Simulation summary

Within r2SCAN, Ru2Mo3V4 [P-3m1, trigonal] (2 GPa) is found to have a density of states within about 0.2 eV of the Fermi energy of 0.663 states/eV per atom.
Ir5Ni [Cmmm, orthorhombic] (-1% (001) biaxial strain) was studied in r2SCAN, where its lattice parameter along the a axis equals 3.777 Å, its unit-cell parameter b equals 11.33 Å, its unit cell dimension c equals 3.826 Å, its ρ equals 20.68 g cm⁻³, its mean nearest-neighbour (NN) spacing equals 2.652 Å and its minimum first-shell distance around Ir equals 2.640 Å.
Within HSE06, GaMo2C [P-6m2, hexagonal] is found to have an average Fermi velocity of 5.748 10⁵ m/s.
Within r2SCAN, AuAlTeSe [P4mm] (at 8 GPa) is found to have a volume of 20.5 Å^3/atom.